| crystal | symmetry | case | method | remark | result |
|---|---|---|---|---|---|
| Ag$_3$Zn$_3$In | P6$_3$/m | (0001)-oriented surface, 4.6 Å film | DFT-r2SCAN | - | work function Φ 4.29 eV |
| CuHf$_2$Bi$_3$ | P$\bar{4}$m2 | Zn-for-Cu substitution, 1 in 4 | DFT-HSE06 | - | electronic DOS in a window of about ±0.4 eV centered on the Fermi energy 0.422 states/eV per atom |
| SrIr5Zn7 | C2 | Mg substituting for Zn (next to 4 Ir and 6 Zn), 1 in 14 | DFT-HSE06 | - | electronic DOS in a window of about ±0.4 eV centered on the Fermi energy 0.370 states/eV per atom |
| AgBGeO4 | I-4 | Be substituting for B, 1 in 4 | mBJ | - | net magnetic moment of the simulation cell (spin only) 1 μ_B; largest atomic spin magnetic moment 0.175 μ_B |
| BaCaPb | P4/nmm | (100)-oriented surface, 10.5 Å film | DFT (LDA) | - | ionization potential (IP) 2.81 eV |
| MgAuIn | F$\bar{4}$3m | - | OFR2 | doubtful | electronic DOS in a window of about ±0.4 eV centered on the Fermi energy 0.437 states/eV per atom |
| RhNbO4 | P2/c | - | DFT-HSE06 | - | average volume per atom 10.9 Å^3/atom |
| Hf$_2$Zr$_{10}$AlGaSb$_4$ | Imm2 | - | HSE12 | - | electronic DOS in a window of about ±0.4 eV centered on the Fermi energy 0.273 states/eV per atom |
| Zr$_4$PtZn | C2/m | - | DFT-PBEsol | - | cell parameter a 11.30 angstrom; length of lattice vector b 3.311 angstrom; lattice parameter c 6.521 angstrom; density ρ 8.871 g cm⁻³; nearest-neighbor distance averaged over all atoms 2.864 angstrom; lattice parameter β (conventional cell) 106.4 deg |
| Al6C3N2 | R-3m | Mn substituting for Al (next to 1 C and 3 N), 1 in 24 | DFT-r2SCAN | - | calculated maximum gap around the Fermi energy 0.234 eV; calculated HOMO-LUMO gap 0.000 eV |
| Ti$_{10}$PdPt | C2/m | - | rev-vdW-DF2 | doubtful: it includes the strain energy of another functional's geometry | ΔE$_f$ -0.28 eV/atom |
| Mg$_{14}$InBi | P$\bar{6}$m2 | Li-for-Mg substitution (next to 1 Bi, 1 In and 10 Mg), 1 in 42 | DFT-HSE06 | doubtful | electronic DOS in a window of about ±0.4 eV centered on the Fermi energy 0.347 states/eV per atom |
| InGa$_3$Al$_2$P$_3$Sb$_2$As | P1 | - | PET-OMat-S (machine-learned potential) | - | polycrystalline shear modulus in the Voigt-Reuss-Hill approximation 32.56 GPa; VRH Young's modulus 82.11 GPa; highest Gamma-point phonon wavenumber of the calculated cell 360.2 cm^-1; excess enthalpy over a mechanical mixture of R3 In$_4$Al$_2$P$_3$Sb$_2$As and R3 Ga$_4$Al$_2$P$_3$Sb$_2$As 12.69 meV per atom; ν$_{VRH}$ 0.261; empirically estimated Vickers hardness 4.917 GPa |
| CsRbTl2I4 | P2/m | - | DFT-HSE06 | - | calculated maximum gap around the Fermi energy 3.755 eV; calculated HOMO-LUMO gap 3.755 eV |
| Sc$_3$Pt$_2$Al | Immm | (100)-oriented surface, 5.3 Å film | r2SCAN+SOC | doubtful: it includes the strain energy of another functional's geometry | E$_{surf}$ 1.56 J/m^2 |
| CsNaMgO2 | C2/c | (001) surface, 9.7 Å film | DFT-r2SCAN | - | E$_{surf}$ 0.74 J/m^2 |
| Hf$_2$RhAu$_3$ | P4mm | (110)-oriented surface, 9.8 Å film | DFT-r2SCAN | - | nearest-neighbor distance averaged over all atoms 2.745 angstrom; slab thickness d between the centres of the outermost atoms 7.537 angstrom; minimum nearest-neighbour distance 2.618 angstrom |
| ScSbTe$_3$ | Pnma | Y-for-Sc substitution, 25% Y | DD-RSH-CAM | - | calculated maximum gap around the Fermi energy 1.083 eV; calculated HOMO-LUMO gap 1.083 eV |
| Mg$_2$LaZn$_2$Sn$_2$ | - | film with its surfaces parallel to the (11$\bar{2}$0) planes, about 9 Å thick (on the ordered crystal's own axes) | DFT-PBEsol | - | calculated VBM–CBM gap 0.00 eV |
| Al$_6$P$_5$As | C2 | - | GFN1-xTB (tight binding) | - | bulk modulus K 70 GPa |
| AlIn5Ga2Te4Se4 | Pm | - | r2SCAN+D3(BJ) | - | ΔE$_f$ -0.51 eV/atom |
| CaZnAs | C2/m | (110)-oriented surface, 11.6 Å film | SG4 | doubtful: it includes the strain energy of another functional's geometry | E$_{surf}$ 1.06 J/m^2 |
| MgZr$_2$Ti | P4/mmm | neutral Ti interstitial, 36-atom cell | DFT-r2SCAN | - | electronic DOS in a window of about ±0.4 eV centered on the Fermi energy 0.854 states/eV per atom |
| GdPd$_2$Si | Pnma | - | SevenNet-0 (machine-learned potential) | - | ΔE$_f$ -0.96 eV/atom |